Computed values

Compound	Space group	System	Functional	Remark	Result
an adatom of F on free-standing monolayer WSe2 (2H) under 2% biaxial tension	-	-	r2SCAN+rVV10 + spin-orbit coupling	such values missed their lab check	(+/0) defect level above the top of the valence band -0.14 eV; (+/0) defect level below the bottom of the conduction band 1.31 eV; (+1/0) transition level referenced to vacuum -5.31 eV; (0/-) defect level above the top of the valence band 0.38 eV; (0/-) defect level below the bottom of the conduction band 0.79 eV; (0/-1) transition level referenced to vacuum -4.79 eV
ordered Hf0.5Zr0.5O2	Pc	O vacancy adjacent to Sc substituting for Hf (V_O–Sc_Hf), O site, CN = 2 Hf + 2 Zr, ⟨d⟩ = 2.19 Å, M = 1 μB (q = 0) and 0 μB (q = -1), metastable geometry for q = 0	DFT (r2SCAN)	this method missed its lab check	(0/-) defect level above the top of the valence band 3.31 eV; (0/-) defect level below the bottom of the conduction band 1.16 eV
A-type lanthanum sesquioxide	-	Zr substituting for La adjacent to N substituting for O (Zr_La–N_O), charge-state-specific ground-state geometry	DD-r2SCAN	its two charges lie on unlike sites or axes; not checked against measurements	(3+/0) defect level above the top of the valence band 2.47 eV; pressure derivative of the (+3/0) level position above the valence-band maximum -15 meV/GPa; pressure coefficient of the (+3/0) transition level relative to the conduction band, as depth below the CBM 18 meV/GPa
luzonite Ga0.75Al0.25As	-	Bi substituting for Ga (Bi_Ga), ordered alloy	G0W0@r2SCAN + r2SCAN relaxation energies	spin-orbit coupling matters here, and is left out; a charge may not be stable; not converged with the cell's size; not checked against measurements	(2+/+) defect level above the top of the valence band 0.42 eV